Calculated properties

formula, symmetry, system, method, remark, result
"fluorinated monoclinic HfO2(-111), with 18.3 F per nm², after adding 6.1 HF per nm²", -, "one impact of a neutral 50 eV Ar atom, incident along the normal, aimed at a point 0.1 Å from the highest Hf atom, on a line that passes 1.11 Å from F 1.6 Å above the top and 1.72 Å from F 1.2 Å above the top, slab at 0 K, depths below the host's highest atom, negative above it", r²SCAN molecular dynamics, "the total energy wasn't well conserved; one trajectory, not a mean", slab KE at t = 27.4 fs 23.58 eV; slab KE at t = 37.3 fs 27.94 eV; slab KE at t = 46 fs 27.30 eV; slab KE at t = 54.6 fs 28.22 eV; slab KE at t = 62.9 fs 27.04 eV; slab KE at t = 103.2 fs 18.69 eV
4H-SiC (P63mc) with a substitutional S concentration of 1.3×10²¹/cm³ (2.78% of Si lattice sites), -, "periodic array of neutral dopants, hexagonal site beside 4 C, at the undoped r2SCAN lattice, site symmetry m, no SOC", TASK on r²SCAN geometries, "not checked against measurements; another form is close in energy, and other methods may prefer it; the conduction band edge is ill-defined", shift of the lowest split CBM level upon doping -1.568 eV; CB-edge spectral weight in the lowest split level 10 %; shift of the second-lowest split CBM level upon doping -0.038 eV; spectral weight of the second-lowest level of the split conduction band edge 29 %; dopant-induced energy shift of the third-lowest level arising from conduction-band-edge splitting 0.034 eV; spectral weight of the third-lowest CBM-derived level 38 %
dissociation of adsorbed O2 into 2 O adatoms on Ru(0001) with PF3 preadsorbed at 2.9 nm⁻², -, surface cell area 1.02 nm², harmonic transition-state theory on r²SCAN+rVV10//rev-vdW-DF2, the same calculation in rev-vdW-DF2 missed its lab check on clean surfaces' barriers; the saddle is mainly another motion than the bond's breaking, "log10(k_rev/s⁻¹) at 300 °C, per site at unit coverages -24.0"
reaction Al(CH3)* + H* → Al* + CH4* on Al/Cu-terminated η2-CuAl(001) (axes b < c < a), -, -, rev-vdW-DF2, this method missed its lab check; a lower minimum lies just before the saddle, E_act vs. separately adsorbed reactants 1.37 eV
Mo(C6H6)(CO)3* → Mo(C6H6)(CO)2* + CO* on NH/Mo(110) (NH precoverage = 9.1 nm⁻²), -, surface cell area 1.75 nm², harmonic transition-state theory on rev-vdW-DF2, "this method missed its lab check on clean surfaces' barriers; the layer rearranges into a lower form than its reference; the barrier may be too high, as the path starts above the reactants' lowest state; counts from the reactant's rearranged layer; the top may be too high, as its layer is in a higher form than the reactant's; may be too fast, as any rise to the separated fragments isn't counted", log₁₀ of the forward rate constant kf (s⁻¹) at 200 °C -0.4; log₁₀ of the forward rate constant kf (s⁻¹) at 300 °C 1.9; log₁₀ of the forward rate constant kf (s⁻¹) at 400 °C 3.5
"amorphous mixed oxide of indium, gallium and zinc in the atomic proportions 3:2:1", -, "O atom (bonded to 3 In and 1 Ga at 1.96 to 2.24 Å), defect-free quenched configuration #7", DFT (r2SCAN), such values missed their lab check; a learned potential made the glass, ¹⁷O quadrupolar coupling constant C_Q -1.16 MHz; ηQ 0.69
"amorphous mixed oxide of indium, gallium and zinc in the atomic proportions 1:4:1", -, "Ga atom (bonded to 4 O; 3.40 Å from the defect) at interstitial H (charge -1; as H on metal; nearest metals Ga at 1.6 Å, Zn at 2.7 Å, Ga at 3.1 Å, Ga at 3.2 Å and Zn at 3.3 Å)", HSE06 on r²SCAN geometries, such values missed their lab check; a learned potential made the glass; usually not the lowest form at this charge, ⁷¹Ga quadrupolar coupling constant C_Q -14.6 MHz
gas-phase dissociation Ni(OH)(dmap) → Ni(dmap) + OH, -, dmap: 1-dimethylamino-2-propoxo, PBE0-D3(BJ)//ωB97X-D3(BJ), not checked against measurements, D_0 4.14 eV
(101) surface of α-cristobalite SiO2 with 4.9 Q³ silanols/nm², -, "band of the symmetric C-H stretch of CH3 bonded to Si (3 modes per cell) at the reacting site after the step Hf-O-H* + SiMe3(NMe2) → Hf-O-SiMe3* + HNMe2 (earlier: HfCl4 binds at O-H and loses Cl as HCl, then H2O replaces the grafted group's Cl with OH, releasing HCl (three times)), cell area 1.6 nm²", rev-vdW-DF2, another conformer than in r2SCAN+rVV10; the product may have lower forms, mean length of the bonds involved in the stretch 1.103 Å
rutile GeO2, -, "Nb incorporated on the Ge sublattice (Nb_Ge), overall spin moment 0 μB when the defect charge is +1, 1 μB when it is 0", hybrid DFT (HSE06), such energies were too low in their lab check, "vertical emission energy for radiative capture of an electron by the defect in charge state +1 0.09 eV; vertical optical ionization energy, electron to the conduction band, initial charge state 0 1.71 eV; vertical emission energy for radiative capture of a hole by the defect in charge state 0 2.07 eV; vertical valence-band-to-defect transition energy, initial charge +1 3.69 eV"
AlNi, "Pm-3m, cubic", "Cu_Ni–O_Ni pair (with O off-center), CsCl prototype, 108 sites in the supercell, d = 4.39 Å, site distance 4.96 Å, common host neighbours: 1, 4 Al + 1 Ni around O", RPBE on rescaled r²SCAN geometries, not checked against measurements; may include binding to the vacancy beside O, binding energy (positive for attraction) 0.010 eV
amorphous In-Ga mixed oxide with a molar In-to-Ga ratio of 2:1, -, "O atom (neighbours In at 2.09 Å (which has 5 O), In at 2.12 Å (5 O), Ga at 2.16 Å (5 O), In at 2.21 Å (5 O); 2.86 Å from the defect) at interstitial H (charge -1; as H on metal; nearest metals In at 2.0 Å, In at 2.0 Å, Ga at 3.0 Å, Ga at 3.2 Å and In at 3.5 Å)", DFT (r2SCAN), "not checked against measurements; a learned potential made the glass; usually not the lowest form at this charge; includes a lasting rearrangement of the glass; without the cell's charged background, about 0.2 eV higher per unit of positive charge; with the core hole its sign may differ", "O 1s binding energy shift in the initial-state approximation, relative to the O mean in the pristine film 0.37 eV; initial-state O 1s core-level shift (CLS) from the same atom's binding energy in the pristine structure 0.41 eV"
zinc-blende Si0.5Ge0.5, -, "Nb incorporated on the Si sublattice (Nb_Si), an ordered alloy, charge -1, spin 1, about Td symmetry, nucleus: Nb with 4 Ge at 2.53 Å, part of the defect and with the most spin", hybrid DFT (HSE06), "transition-metal guests' couplings missed their lab check; the orbital term is left out, and may be large", anisotropic hyperfine constant b of ⁹³Nb (A∥ = a + 2b) 0.00 MHz
reaction Ti(N(CH3)2)3Cp(g) + 2 SiH3N(CH3)2(g) → TiSi2(s) + CpH(g) + 3 HN(CH3)2(g) + 2 CH3NCH2(g) + 2 H2(g), -, -, CCSD(T) with measured sublimation enthalpies and rev-vdW-DF2's formation energy of the solid, -, enthalpy change of the reaction at 298 K 2.99 eV
cubic O3Y2, "Ia-3, cubic", "N-Si pair (N_O–Si_Y), charge state -2, C1 symmetry", DFT (r2SCAN), -, d(Si–N) at the defect 1.714 Å; net integrated spin magnetization 0 μ_B
GaN, -, "As-Cd pair (As_N–Cd_Ga), in the q = +1 charge state", DFT (r2SCAN), -, average partial charge from Bader analysis of 3 nitrogen atoms 2.6 Å away from the defect center -1.51 e; average partial charge from Bader analysis of 3 gallium atoms 2.9 Å away from the defect center 1.44 e; average partial charge from Bader analysis of 3 gallium atoms 3.9 Å away from the defect center 1.61 e; Bader charge of one N atom 3.9 Å from the defect center -1.61 e; average partial charge from Bader analysis of 3 nitrogen atoms 4.3 Å away from the defect center -1.57 e; Bader charge of one Ga atom 4.4 Å from the defect center 1.62 e